Rb2MgGeS4 [I-42m, #121]
functional: PET-MAD-S 1.6 (machine-learned potential)
bulk modulus B: 27 GPa